Relaxed structures from a DFT study of an N vacancy near the interface of pseudomorphic Al0.5Ga0.5N on GaN(0001)

They can include metastable forms and reference structures, such as a clean host or a free molecule. Learned potentials proposed many of the starting structures, and made any amorphous part.

A periodic cell (Al40Ga120N159, charge +3), relaxed in r2SCAN:
319
Lattice="12.7344 0 0 0 11.0283 0 0 0 25.6158" pbc="T T T"
N 6.373 1.852 0.703
N 9.548 1.852 0.661
N 12.733 1.852 0.702
N 1.578 4.596 0.663
N 4.789 4.599 0.704
N 7.952 4.59 0.671
N 11.148 4.592 0.715
N 6.377 7.344 0.661
N 12.719 7.345 0.661
N 3.185 7.356 0.717
N 9.552 7.352 0.714
N 1.598 10.098 0.702
N 4.769 10.096 0.663
N 7.961 10.116 0.715
N 11.139 10.113 0.67
Ga 8.014 0.918 1.349
Ga 11.086 0.911 1.336
Ga 9.545 3.685 1.338
Ga 7.968 6.421 1.337
Ga 11.132 6.428 1.349
Ga 1.561 6.483 1.339
Ga 6.407 9.144 1.338
Ga 12.684 9.147 1.337
Ga 9.555 9.184 1.348
Ga 6.389 3.69 1.367
Ga 12.721 3.689 1.367
Ga 4.804 6.485 1.351
Ga 3.188 9.183 1.367
Ga 1.266 0.731 1.476
Ga 5.099 0.723 1.462
Ga 3.176 4.054 1.463
N 1.586 0.915 3.31
N 4.778 0.913 3.299
N 7.957 0.922 3.292
N 11.143 0.92 3.284
N -0.001 3.678 3.304
N 3.18 3.682 3.3
N 6.37 3.678 3.303
N 9.548 3.675 3.289
N 1.588 6.429 3.287
N 4.777 6.431 3.294
N 7.956 6.433 3.288
N 11.143 6.436 3.296
N 0 9.191 3.284
N 3.184 9.187 3.304
N 6.362 9.191 3.285
N 9.551 9.194 3.295
Ga 3.183 1.838 3.942
Ga 11.129 4.603 3.95
Ga 9.549 7.355 3.944
Ga 7.962 10.108 3.948
Ga 9.551 1.845 3.953
Ga 6.396 1.859 3.976
Ga 12.701 1.859 3.978
Ga 1.557 4.609 3.98
Ga 4.808 4.608 3.977
Ga 7.97 4.604 3.953
Ga 3.182 7.341 3.954
Ga 6.376 7.35 3.954
Ga 12.725 7.35 3.954
Ga 1.591 10.071 3.978
Ga 4.774 10.073 3.98
Ga 11.137 10.109 3.951
N 3.183 1.838 5.871
N 6.365 1.838 5.9
N 9.55 1.838 5.892
N 12.733 1.839 5.901
N 1.59 4.595 5.903
N 4.774 4.595 5.901
N 7.958 4.595 5.893
N 11.141 4.595 5.891
N 0 7.353 5.892
N 3.182 7.351 5.892
N 6.365 7.353 5.893
N 9.549 7.352 5.889
N 1.591 10.108 5.901
N 4.774 10.109 5.902
N 7.956 10.11 5.889
N 11.143 10.11 5.89
Ga 1.59 0.919 6.549
Ga 4.774 0.92 6.549
Ga 7.962 0.915 6.55
Ga 3.183 3.676 6.55
Ga 9.55 3.677 6.546
Ga 7.96 6.434 6.544
Ga 11.138 6.434 6.544
Ga 9.549 9.188 6.542
Ga 11.136 0.915 6.55
Ga 6.372 3.679 6.556
Ga 12.726 3.679 6.556
Ga 1.59 6.438 6.553
Ga 4.775 6.438 6.553
Ga 3.182 9.185 6.557
Ga 6.373 9.188 6.55
Ga 12.727 9.188 6.551
N 1.592 0.92 8.488
N 4.772 0.92 8.486
N 7.957 0.919 8.491
N 11.141 0.919 8.489
N 3.182 3.673 8.486
N 6.365 3.676 8.494
N 9.549 3.676 8.488
N 12.733 3.676 8.494
N 1.591 6.433 8.491
N 4.773 6.433 8.493
N 7.957 6.433 8.486
N 11.141 6.433 8.489
N 3.182 9.189 8.495
N 6.365 9.19 8.489
N 9.549 9.191 8.487
N 12.733 9.19 8.489
Ga 3.183 1.838 9.139
Ga 6.364 1.837 9.138
Ga 9.55 1.839 9.135
Ga 12.731 1.837 9.138
Ga 1.592 4.595 9.137
Ga 4.772 4.594 9.139
Ga 7.96 4.597 9.134
Ga 11.139 4.596 9.137
Ga 3.181 7.35 9.142
Ga 6.368 7.352 9.135
Ga 9.548 7.352 9.133
Ga 12.733 7.352 9.135
Ga 1.588 10.109 9.139
Ga 4.776 10.11 9.136
Ga 7.957 10.108 9.137
Ga 11.141 10.109 9.134
N 3.184 1.839 11.083
N 6.362 1.836 11.087
N 9.551 1.838 11.08
N 12.732 1.836 11.087
N 1.593 4.595 11.082
N 4.77 4.593 11.087
N 7.958 4.596 11.08
N 11.14 4.593 11.086
N 0.001 7.353 11.081
N 3.179 7.351 11.09
N 6.367 7.353 11.081
N 9.547 7.35 11.082
N 1.588 10.109 11.087
N 4.775 10.112 11.082
N 7.954 10.108 11.085
N 11.144 10.11 11.08
Ga 1.592 0.92 11.721
Ga 4.771 0.918 11.732
Ga 7.958 0.92 11.717
Ga 11.139 0.918 11.727
Ga 0 3.676 11.719
Ga 3.18 3.674 11.732
Ga 6.366 3.676 11.719
Ga 9.547 3.675 11.726
Ga 1.588 6.431 11.729
Ga 4.775 6.433 11.718
Ga 7.956 6.432 11.725
Ga 11.142 6.434 11.715
Ga 3.183 9.192 11.72
Ga 6.363 9.189 11.728
Ga 9.55 9.19 11.714
Ga 12.731 9.189 11.728
N 1.623 0.938 13.672
N 4.741 0.902 13.696
N 7.987 0.938 13.668
N 11.112 0.902 13.691
N 0.032 3.693 13.671
N 3.151 3.656 13.696
N 6.395 3.693 13.671
N 9.518 3.658 13.688
N 1.56 6.413 13.693
N 4.805 6.449 13.669
N 7.926 6.415 13.688
N 11.173 6.452 13.664
N 3.213 9.211 13.672
N 6.333 9.173 13.692
N 9.581 9.208 13.664
N 12.704 9.173 13.692
Ga 0.002 1.837 14.285
Al 3.182 1.838 14.277
Ga 6.365 1.837 14.283
Al 9.55 1.839 14.265
Al 1.592 4.594 14.273
Ga 4.773 4.595 14.284
Al 7.958 4.596 14.265
Ga 11.142 4.596 14.276
Ga 3.183 7.353 14.278
Al 6.367 7.352 14.266
Ga 9.55 7.353 14.276
Al 12.733 7.352 14.266
Ga 1.591 10.112 14.286
Al 4.775 10.111 14.274
Ga 7.96 10.109 14.276
Al 11.141 10.109 14.265
N 3.15 1.819 16.182
N 9.517 1.819 16.162
N 1.562 4.574 16.176
N 7.925 4.576 16.163
N 11.171 4.612 16.238
N 6.334 7.333 16.163
N 12.7 7.333 16.163
N 3.212 7.37 16.239
N 9.579 7.369 16.237
N 4.742 10.096 16.176
N 7.988 10.126 16.237
N 11.107 10.089 16.162
N 0.032 1.852 16.252
N 6.392 1.853 16.251
N 4.8 4.61 16.251
N 1.619 10.131 16.253
Al 1.598 0.924 16.815
Ga 4.763 0.917 16.814
Al 7.965 0.919 16.79
Ga 11.13 0.912 16.793
Al -0.001 3.68 16.792
Ga 3.175 3.667 16.814
Al 6.373 3.68 16.791
Ga 9.542 3.672 16.794
Ga 1.582 6.432 16.794
Al 4.779 6.439 16.791
Ga 7.952 6.429 16.795
Al 11.144 6.435 16.792
Al 3.186 9.191 16.793
Ga 6.363 9.184 16.793
Al 9.553 9.191 16.792
Ga 12.721 9.184 16.793
N 1.634 0.944 18.738
N 7.997 0.937 18.691
N 0.029 3.699 18.693
N 6.407 3.699 18.692
N 4.811 6.458 18.692
N 11.174 6.453 18.692
N 3.217 9.206 18.694
N 9.584 9.21 18.693
N 4.736 0.906 18.808
N 11.106 0.898 18.761
N 3.152 3.65 18.808
N 9.518 3.657 18.762
N 1.557 6.419 18.762
N 7.928 6.415 18.762
N 6.338 9.171 18.761
N 12.696 9.17 18.761
Ga 6.392 1.849 19.301
Al 9.546 1.837 19.315
Ga 12.721 1.849 19.304
Al 1.572 4.602 19.307
Ga 4.798 4.611 19.301
Al 7.961 4.597 19.317
Ga 11.142 4.603 19.316
Al 12.723 7.349 19.315
Ga 3.189 7.352 19.315
Al 6.369 7.35 19.315
Ga 9.556 7.357 19.316
Ga 1.593 10.094 19.304
Al 4.774 10.091 19.307
Ga 7.968 10.112 19.315
Al 11.133 10.106 19.317
Al 3.179 1.836 19.369
N 9.515 1.821 21.218
N 1.533 4.593 21.21
N 7.927 4.576 21.218
N 6.339 7.331 21.219
N 12.689 7.33 21.218
N 4.745 10.06 21.211
N 11.102 10.089 21.22
N 0.004 1.863 21.278
N 6.423 1.865 21.279
N 4.827 4.632 21.28
N 11.169 4.614 21.289
N 3.213 7.366 21.292
N 9.58 7.371 21.289
N 1.613 10.1 21.279
N 7.99 10.129 21.291
N 3.149 1.819 21.393
Al 1.504 0.869 21.787
Ga 4.868 0.856 21.772
Al 7.981 0.919 21.845
Ga 11.115 0.91 21.841
Al 6.385 3.687 21.842
Ga 9.542 3.674 21.842
Al 12.722 3.683 21.842
Ga 3.175 3.789 21.772
Ga 1.571 6.448 21.843
Ga 7.958 6.427 21.843
Al 11.137 6.433 21.846
Al 4.788 6.453 21.845
Al 3.183 9.182 21.842
Ga 6.377 9.171 21.843
Al 9.552 9.189 21.847
Ga 12.706 9.172 21.841
Al 3.184 1.839 23.634
N 1.59 0.918 23.716
N 11.175 6.451 23.75
N 4.76 0.889 23.79
N 7.993 0.941 23.751
N 11.105 0.9 23.815
N 0.037 3.694 23.751
N 3.151 3.679 23.79
N 6.4 3.696 23.751
N 9.515 3.658 23.813
N 1.556 6.412 23.817
N 7.925 6.412 23.813
N 4.81 6.455 23.753
N 3.216 9.213 23.752
N 6.33 9.172 23.816
N 9.584 9.211 23.752
N 12.696 9.169 23.815
Ga 6.379 1.847 24.349
Ga 12.726 1.846 24.347
Ga 1.591 10.1 24.347
Al 9.547 1.843 24.369
Al 1.582 4.593 24.362
Ga 4.789 4.602 24.35
Al 7.961 4.597 24.38
Ga 11.14 4.601 24.37
Al 6.372 7.349 24.369
Al 12.723 7.346 24.369
Ga 3.186 7.352 24.366
Ga 9.554 7.354 24.37
Al 4.771 10.102 24.362
Ga 7.966 10.111 24.366
Al 11.134 10.107 24.376

A periodic cell (Al40Ga120N159, charge +3), relaxed in HSE06:
319
Lattice="12.7344 0 0 0 11.0283 0 0 0 25.6158" pbc="T T T"
N 0 1.852 0.7
N 6.373 1.851 0.701
N 9.549 1.853 0.658
N 1.58 4.596 0.661
N 4.789 4.6 0.702
N 7.951 4.589 0.669
N 11.149 4.592 0.712
N 6.379 7.344 0.658
N 12.717 7.344 0.658
N 3.185 7.357 0.715
N 9.552 7.353 0.711
N 1.598 10.098 0.701
N 4.77 10.097 0.661
N 7.961 10.117 0.712
N 11.14 10.114 0.669
Ga 8.016 0.92 1.344
Ga 11.085 0.913 1.329
Ga 9.546 3.685 1.333
Ga 7.969 6.421 1.331
Ga 11.131 6.427 1.345
Ga 1.56 6.484 1.333
Ga 4.806 6.487 1.346
Ga 6.409 9.143 1.332
Ga 12.684 9.146 1.33
Ga 9.554 9.184 1.344
Ga 6.388 3.69 1.363
Ga 12.722 3.689 1.364
Ga 3.188 9.184 1.364
Ga 1.252 0.723 1.48
Ga 5.114 0.715 1.465
Ga 3.176 4.071 1.466
N 1.586 0.915 3.308
N 4.778 0.913 3.297
N 7.957 0.923 3.289
N 11.144 0.921 3.281
N 0 3.678 3.302
N 3.18 3.682 3.297
N 6.369 3.678 3.301
N 9.548 3.675 3.286
N 1.589 6.429 3.283
N 4.777 6.431 3.291
N 7.957 6.434 3.285
N 11.143 6.436 3.293
N 0.001 9.192 3.281
N 3.185 9.188 3.302
N 6.362 9.191 3.281
N 9.552 9.195 3.292
Ga 3.184 1.838 3.941
Ga 9.551 1.845 3.95
Ga 7.97 4.604 3.949
Ga 11.129 4.603 3.946
Ga 9.549 7.355 3.941
Ga 7.963 10.108 3.944
Ga 11.138 10.109 3.947
Ga 6.396 1.859 3.975
Ga 12.702 1.859 3.977
Ga 1.557 4.61 3.979
Ga 4.808 4.609 3.976
Ga 3.182 7.341 3.95
Ga 6.377 7.35 3.951
Ga 12.725 7.351 3.95
Ga 1.591 10.072 3.977
Ga 4.774 10.073 3.979
N 3.183 1.839 5.87
N 6.366 1.839 5.9
N 9.55 1.838 5.89
N 12.733 1.839 5.901
N 1.591 4.596 5.902
N 4.775 4.595 5.9
N 7.958 4.596 5.891
N 11.142 4.595 5.89
N 0.001 7.353 5.891
N 3.182 7.351 5.891
N 6.365 7.353 5.891
N 9.55 7.353 5.887
N 1.592 10.108 5.901
N 4.774 10.109 5.902
N 7.957 10.111 5.887
N 11.143 10.111 5.888
Ga 1.591 0.919 6.548
Ga 4.775 0.92 6.548
Ga 7.963 0.915 6.548
Ga 11.137 0.916 6.549
Ga 3.183 3.676 6.549
Ga 9.55 3.677 6.544
Ga 7.961 6.435 6.542
Ga 11.139 6.434 6.542
Ga 6.373 9.189 6.549
Ga 9.549 9.189 6.54
Ga 12.727 9.188 6.549
Ga 6.373 3.68 6.555
Ga 12.726 3.68 6.555
Ga 1.59 6.439 6.551
Ga 4.775 6.439 6.551
Ga 3.182 9.185 6.556
N 1.592 0.92 8.489
N 4.772 0.92 8.486
N 7.957 0.919 8.491
N 11.142 0.919 8.489
N 3.182 3.674 8.487
N 6.365 3.676 8.494
N 9.55 3.676 8.487
N 12.733 3.676 8.495
N 1.591 6.434 8.491
N 4.773 6.433 8.493
N 7.957 6.434 8.486
N 11.142 6.434 8.488
N -0.001 9.191 8.489
N 3.182 9.19 8.495
N 6.366 9.191 8.489
N 9.549 9.191 8.486
Ga 3.183 1.839 9.139
Ga 6.365 1.837 9.138
Ga 9.551 1.84 9.134
Ga 12.732 1.837 9.138
Ga 1.592 4.596 9.136
Ga 4.773 4.595 9.139
Ga 7.96 4.597 9.134
Ga 11.139 4.596 9.137
Ga 3.181 7.351 9.142
Ga 6.368 7.353 9.135
Ga 9.548 7.353 9.132
Ga 12.733 7.353 9.135
Ga 1.589 10.109 9.139
Ga 4.776 10.11 9.136
Ga 7.958 10.108 9.136
Ga 11.141 10.11 9.134
N 3.184 1.84 11.085
N 6.362 1.837 11.088
N 9.552 1.839 11.082
N 12.732 1.837 11.088
N 1.594 4.596 11.083
N 4.771 4.593 11.089
N 7.959 4.596 11.081
N 11.14 4.594 11.087
N 0.002 7.354 11.082
N 3.18 7.352 11.091
N 6.367 7.354 11.082
N 9.547 7.351 11.083
N 1.589 10.11 11.088
N 4.776 10.112 11.083
N 7.955 10.108 11.086
N 11.144 10.111 11.081
Ga 1.593 0.921 11.722
Ga 4.771 0.918 11.732
Ga 7.959 0.92 11.717
Ga 11.139 0.918 11.728
Ga 0.001 3.677 11.72
Ga 3.18 3.674 11.733
Ga 6.367 3.677 11.719
Ga 9.547 3.675 11.726
Ga 1.588 6.431 11.73
Ga 4.776 6.434 11.719
Ga 7.956 6.433 11.726
Ga 11.142 6.435 11.715
Ga 3.184 9.193 11.721
Ga 6.363 9.19 11.728
Ga 9.551 9.191 11.714
Ga 12.731 9.19 11.728
N 1.623 0.938 13.674
N 4.742 0.903 13.698
N 7.987 0.938 13.669
N 11.113 0.903 13.693
N 0.031 3.693 13.673
N 3.152 3.657 13.698
N 6.395 3.693 13.673
N 9.519 3.659 13.69
N 1.561 6.414 13.694
N 4.804 6.449 13.671
N 7.928 6.417 13.689
N 11.172 6.452 13.666
N 3.213 9.211 13.674
N 6.334 9.174 13.693
N 9.58 9.208 13.665
N 12.705 9.174 13.693
Ga 0.003 1.839 14.287
Al 3.181 1.838 14.278
Ga 6.367 1.839 14.286
Al 9.549 1.839 14.266
Al 1.591 4.594 14.275
Ga 4.775 4.596 14.286
Al 7.957 4.596 14.266
Ga 11.143 4.598 14.279
Ga 3.185 7.354 14.28
Al 6.366 7.352 14.267
Ga 9.552 7.354 14.278
Al 12.732 7.352 14.267
Ga 1.593 10.114 14.288
Al 4.774 10.111 14.275
Ga 7.961 10.111 14.278
Al 11.14 10.109 14.266
N 3.151 1.82 16.184
N 9.518 1.821 16.164
N 1.563 4.575 16.178
N 7.926 4.577 16.164
N 11.17 4.612 16.239
N 6.335 7.334 16.165
N 12.701 7.334 16.165
N 3.211 7.371 16.241
N 9.579 7.369 16.239
N 4.743 10.097 16.179
N 7.988 10.126 16.239
N 11.108 10.09 16.164
N 0.032 1.853 16.254
N 6.391 1.853 16.253
N 4.799 4.61 16.253
N 1.619 10.132 16.255
Al 1.599 0.925 16.816
Ga 4.763 0.917 16.814
Al 7.966 0.92 16.79
Ga 11.13 0.912 16.793
Al 0.001 3.681 16.793
Ga 3.174 3.667 16.814
Al 6.375 3.681 16.791
Ga 9.541 3.672 16.794
Ga 1.581 6.433 16.794
Al 4.78 6.44 16.791
Ga 7.951 6.429 16.795
Al 11.145 6.436 16.792
Al 3.187 9.192 16.793
Ga 6.362 9.184 16.794
Al 9.555 9.192 16.792
Ga 12.72 9.184 16.793
N 1.634 0.945 18.74
N 7.996 0.937 18.692
N 0.028 3.699 18.694
N 6.407 3.7 18.693
N 4.81 6.459 18.693
N 11.174 6.453 18.693
N 3.217 9.206 18.695
N 9.583 9.21 18.694
N 4.737 0.907 18.809
N 11.107 0.899 18.761
N 3.153 3.651 18.809
N 9.519 3.658 18.762
N 1.558 6.42 18.762
N 7.929 6.416 18.762
N 6.34 9.172 18.761
N 12.697 9.171 18.761
Al 9.546 1.837 19.314
Ga 6.394 1.851 19.299
Ga 12.722 1.851 19.302
Al 1.571 4.603 19.305
Ga 4.8 4.612 19.3
Al 7.96 4.597 19.316
Ga 11.143 4.604 19.314
Al 12.722 7.349 19.314
Ga 3.19 7.353 19.314
Al 6.368 7.35 19.314
Ga 9.558 7.358 19.315
Ga 1.594 10.094 19.303
Al 4.773 10.09 19.305
Ga 7.97 10.113 19.314
Al 11.133 10.106 19.316
Al 3.179 1.836 19.367
N 9.516 1.823 21.218
N 1.534 4.595 21.209
N 7.928 4.577 21.218
N 6.34 7.332 21.219
N 12.69 7.331 21.218
N 4.747 10.06 21.21
N 11.103 10.09 21.22
N 0.004 1.863 21.277
N 6.424 1.865 21.278
N 4.827 4.633 21.278
N 11.168 4.614 21.288
N 3.213 7.366 21.291
N 9.58 7.371 21.288
N 1.612 10.1 21.277
N 7.99 10.129 21.29
N 3.151 1.82 21.398
Al 1.503 0.869 21.783
Ga 4.87 0.856 21.769
Al 7.982 0.92 21.842
Ga 11.114 0.91 21.838
Al 6.386 3.687 21.84
Ga 9.542 3.674 21.84
Al 12.724 3.684 21.84
Ga 3.175 3.791 21.769
Ga 1.57 6.448 21.84
Ga 7.957 6.427 21.84
Al 11.139 6.434 21.844
Al 4.79 6.455 21.843
Al 3.184 9.183 21.84
Ga 6.377 9.17 21.841
Al 9.554 9.19 21.845
Ga 12.705 9.172 21.838
Al 3.183 1.839 23.616
N 1.591 0.919 23.712
N 7.992 0.941 23.75
N 0.036 3.694 23.75
N 11.174 6.451 23.748
N 4.76 0.891 23.784
N 11.107 0.901 23.812
N 3.151 3.678 23.784
N 6.399 3.696 23.75
N 9.516 3.659 23.811
N 1.557 6.413 23.814
N 7.926 6.412 23.81
N 4.809 6.455 23.751
N 3.216 9.214 23.751
N 6.332 9.172 23.814
N 9.584 9.211 23.751
N 12.697 9.17 23.813
Ga 6.378 1.847 24.346
Ga 12.728 1.846 24.343
Ga 4.788 4.602 24.346
Ga 1.591 10.102 24.343
Al 9.546 1.844 24.366
Al 1.582 4.594 24.358
Al 7.96 4.597 24.378
Ga 11.141 4.601 24.367
Al 6.372 7.349 24.366
Al 12.722 7.346 24.366
Ga 3.187 7.353 24.363
Ga 9.555 7.354 24.367
Al 4.771 10.103 24.358
Ga 7.967 10.112 24.363
Al 11.133 10.107 24.373

A periodic cell (Al40Ga120N159, charge +2, net moment 1 μB), relaxed in HSE06:
319
Lattice="12.7344 0 0 0 11.0283 0 0 0 25.6158" pbc="T T T"
N 0.011 1.847 0.709
N 6.361 1.846 0.71
N 9.549 1.844 0.669
N 1.589 4.586 0.669
N 4.777 4.588 0.711
N 7.952 4.592 0.673
N 11.148 4.595 0.716
N 6.365 7.349 0.669
N 12.731 7.35 0.669
N 3.185 7.356 0.717
N 9.552 7.354 0.716
N 1.603 10.115 0.71
N 4.765 10.112 0.669
N 7.959 10.114 0.717
N 11.142 10.111 0.673
Ga 7.988 0.917 1.349
Ga 11.114 0.911 1.335
Ga 9.545 3.68 1.334
Ga 7.96 6.428 1.333
Ga 11.14 6.434 1.346
Ga 1.577 6.456 1.337
Ga 6.385 9.169 1.336
Ga 9.555 9.189 1.346
Ga 12.708 9.172 1.335
Ga 1.445 0.836 1.419
Ga 4.925 0.825 1.407
Ga 6.382 3.686 1.358
Ga 12.727 3.686 1.358
Ga 3.176 3.852 1.407
Ga 4.788 6.46 1.35
Ga 3.188 9.186 1.358
N 1.592 0.919 3.311
N 4.774 0.917 3.301
N 7.958 0.922 3.295
N 11.143 0.92 3.286
N 0.001 3.678 3.3
N 3.181 3.677 3.301
N 6.369 3.678 3.3
N 9.548 3.676 3.288
N 1.589 6.43 3.288
N 4.776 6.432 3.296
N 7.956 6.434 3.288
N 11.144 6.436 3.296
N 0.001 9.191 3.286
N 3.185 9.19 3.3
N 6.362 9.191 3.287
N 9.552 9.194 3.296
Ga 3.184 1.839 3.95
Ga 9.551 1.843 3.943
Ga 7.966 4.601 3.943
Ga 11.134 4.601 3.94
Ga 3.182 7.345 3.944
Ga 6.373 7.352 3.944
Ga 9.549 7.354 3.937
Ga 12.729 7.352 3.944
Ga 7.96 10.109 3.94
Ga 11.14 10.11 3.942
Ga 6.385 1.851 3.958
Ga 12.714 1.85 3.958
Ga 1.571 4.605 3.961
Ga 4.795 4.604 3.958
Ga 1.591 10.087 3.958
Ga 4.775 10.087 3.961
N -0.001 1.839 5.895
N 3.183 1.839 5.885
N 6.365 1.839 5.895
N 9.55 1.838 5.89
N 1.591 4.596 5.897
N 4.774 4.595 5.895
N 7.958 4.596 5.891
N 11.142 4.595 5.889
N 0.001 7.353 5.89
N 3.183 7.352 5.89
N 6.365 7.353 5.89
N 9.55 7.353 5.887
N 1.591 10.109 5.895
N 4.774 10.11 5.897
N 7.957 10.11 5.888
N 11.143 10.111 5.889
Ga 1.59 0.919 6.542
Ga 4.776 0.919 6.542
Ga 7.961 0.917 6.539
Ga 11.139 0.918 6.539
Ga 3.183 3.677 6.542
Ga 6.37 3.678 6.543
Ga 9.55 3.677 6.536
Ga 12.729 3.679 6.543
Ga 1.59 6.437 6.541
Ga 4.775 6.437 6.541
Ga 7.96 6.435 6.535
Ga 11.14 6.434 6.535
Ga 3.182 9.188 6.544
Ga 6.37 9.19 6.539
Ga 9.55 9.19 6.534
Ga 12.73 9.19 6.54
N 1.591 0.92 8.488
N 4.773 0.92 8.486
N 7.957 0.919 8.488
N 11.142 0.92 8.486
N 3.182 3.676 8.486
N 6.365 3.676 8.49
N 9.55 3.676 8.485
N 12.733 3.676 8.49
N 1.591 6.434 8.487
N 4.773 6.433 8.489
N 7.957 6.434 8.484
N 11.141 6.434 8.486
N -0.001 9.191 8.486
N 3.182 9.19 8.491
N 6.366 9.191 8.486
N 9.549 9.191 8.485
Ga 3.183 1.839 9.13
Ga 6.365 1.838 9.131
Ga 9.551 1.84 9.127
Ga 12.731 1.838 9.131
Ga 1.591 4.596 9.129
Ga 4.773 4.595 9.131
Ga 7.96 4.597 9.127
Ga 11.139 4.596 9.129
Ga -0.001 7.353 9.127
Ga 3.181 7.351 9.133
Ga 6.368 7.353 9.127
Ga 9.548 7.352 9.127
Ga 1.589 10.109 9.131
Ga 4.776 10.11 9.129
Ga 7.957 10.109 9.129
Ga 11.142 10.11 9.126
N 3.184 1.84 11.08
N 6.363 1.837 11.084
N 9.552 1.839 11.078
N 12.731 1.837 11.084
N 1.593 4.596 11.079
N 4.771 4.594 11.085
N 7.959 4.596 11.078
N 11.139 4.594 11.083
N 0.001 7.354 11.078
N 3.18 7.351 11.086
N 6.367 7.354 11.078
N 9.547 7.351 11.081
N 1.588 10.109 11.085
N 4.776 10.111 11.079
N 7.955 10.108 11.083
N 11.144 10.111 11.078
Ga 1.592 0.92 11.715
Ga 4.771 0.918 11.726
Ga 7.959 0.92 11.712
Ga 11.139 0.918 11.723
Ga 0 3.677 11.714
Ga 3.18 3.675 11.726
Ga 6.367 3.677 11.713
Ga 9.547 3.675 11.722
Ga 1.588 6.432 11.724
Ga 4.776 6.434 11.713
Ga 7.956 6.432 11.722
Ga 11.143 6.435 11.711
Ga 3.184 9.192 11.714
Ga 6.363 9.189 11.723
Ga 9.551 9.191 11.71
Ga 12.731 9.189 11.723
N 1.622 0.938 13.669
N 4.743 0.903 13.692
N 7.987 0.938 13.666
N 11.112 0.902 13.689
N 0.03 3.694 13.668
N 3.152 3.658 13.692
N 6.396 3.694 13.668
N 9.519 3.659 13.687
N 1.56 6.415 13.69
N 7.928 6.416 13.687
N 4.805 6.45 13.667
N 11.172 6.451 13.664
N 3.213 9.21 13.669
N 6.335 9.174 13.689
N 9.58 9.208 13.663
N 12.704 9.174 13.689
Ga 0.002 1.839 14.282
Al 3.181 1.838 14.272
Ga 6.368 1.839 14.282
Al 9.549 1.838 14.265
Al 1.59 4.594 14.27
Ga 4.776 4.596 14.282
Al 7.957 4.595 14.265
Ga 11.143 4.597 14.278
Ga 3.185 7.354 14.279
Al 6.365 7.352 14.266
Ga 9.552 7.354 14.278
Al 12.732 7.352 14.265
Ga 1.593 10.112 14.283
Al 4.773 10.11 14.27
Ga 7.961 10.111 14.278
Al 11.14 10.109 14.265
N 3.15 1.82 16.175
N 9.517 1.82 16.163
N 0.029 1.854 16.246
N 6.393 1.854 16.246
N 1.561 4.576 16.171
N 4.801 4.611 16.246
N 7.926 4.577 16.163
N 11.17 4.612 16.238
N 6.334 7.334 16.164
N 12.701 7.334 16.164
N 3.211 7.37 16.24
N 9.578 7.369 16.238
N 1.619 10.129 16.247
N 4.742 10.094 16.171
N 7.987 10.126 16.238
N 11.108 10.091 16.163
Al 1.597 0.923 16.807
Ga 4.764 0.915 16.808
Al 7.965 0.921 16.794
Ga 11.13 0.913 16.797
Al 0.002 3.68 16.794
Ga 3.174 3.67 16.808
Al 6.373 3.681 16.794
Ga 9.541 3.672 16.798
Ga 1.581 6.431 16.797
Al 4.78 6.439 16.794
Ga 7.95 6.429 16.798
Al 11.146 6.437 16.795
Al 3.187 9.193 16.795
Ga 6.36 9.185 16.797
Al 9.555 9.193 16.795
Ga 12.721 9.185 16.797
N 1.629 0.942 18.718
N 7.995 0.938 18.694
N 0.03 3.698 18.694
N 6.404 3.698 18.694
N 4.81 6.457 18.695
N 11.174 6.454 18.694
N 3.217 9.207 18.695
N 9.583 9.21 18.695
N 4.74 0.904 18.788
N 11.108 0.9 18.762
N 3.152 3.655 18.788
N 9.519 3.658 18.764
N 1.558 6.418 18.763
N 7.928 6.416 18.764
N 6.338 9.172 18.763
N 12.699 9.171 18.763
Al 3.177 1.835 19.346
Ga 6.386 1.847 19.31
Al 9.545 1.837 19.321
Ga 12.729 1.847 19.312
Al 1.577 4.599 19.314
Ga 4.793 4.607 19.31
Al 7.957 4.595 19.322
Ga 11.145 4.603 19.321
Al 12.725 7.349 19.32
Ga 3.19 7.354 19.32
Al 6.365 7.35 19.321
Ga 9.558 7.358 19.322
Ga 1.596 10.102 19.312
Al 4.772 10.096 19.314
Ga 7.968 10.113 19.321
Al 11.134 10.106 19.322
N 9.515 1.821 21.221
N 1.545 4.586 21.216
N 7.926 4.577 21.221
N 6.336 7.332 21.222
N 12.695 7.332 21.222
N 4.744 10.074 21.217
N 11.105 10.09 21.223
N 3.149 1.819 21.304
N 0.016 1.86 21.284
N 6.411 1.861 21.285
N 4.816 4.624 21.285
N 11.17 4.614 21.291
N 3.213 7.368 21.293
N 9.58 7.371 21.291
N 1.617 10.113 21.285
N 7.989 10.128 21.293
Al 1.546 0.894 21.803
Ga 4.82 0.884 21.791
Ga 11.121 0.912 21.846
Ga 3.174 3.734 21.791
Al 6.381 3.685 21.847
Ga 9.541 3.673 21.848
Al 12.729 3.682 21.847
Ga 1.575 6.44 21.848
Al 4.785 6.447 21.85
Ga 7.954 6.428 21.849
Al 3.186 9.187 21.847
Ga 6.368 9.177 21.848
Ga 12.713 9.178 21.846
Al 7.974 0.92 21.85
Al 11.142 6.436 21.852
Al 9.554 9.191 21.852
N 1.6 0.924 23.731
N 4.756 0.893 23.802
N 7.992 0.941 23.755
N 11.108 0.901 23.817
N 0.036 3.695 23.752
N 3.151 3.674 23.801
N 6.401 3.697 23.753
N 9.516 3.658 23.815
N 1.558 6.412 23.818
N 7.924 6.414 23.816
N 4.809 6.453 23.755
N 11.176 6.453 23.753
N 3.217 9.212 23.753
N 6.33 9.173 23.818
N 9.585 9.212 23.754
N 12.7 9.171 23.817
Al 3.182 1.838 23.895
Al 9.547 1.841 24.381
Ga 12.724 1.849 24.363
Ga 6.384 1.85 24.365
Al 1.578 4.596 24.376
Ga 4.794 4.605 24.365
Al 7.96 4.598 24.385
Ga 11.142 4.602 24.375
Al 12.726 7.348 24.381
Ga 3.187 7.352 24.373
Al 6.368 7.35 24.381
Ga 9.555 7.356 24.376
Ga 1.594 10.097 24.364
Al 4.771 10.098 24.376
Ga 7.966 10.111 24.375
Al 11.136 10.107 24.384
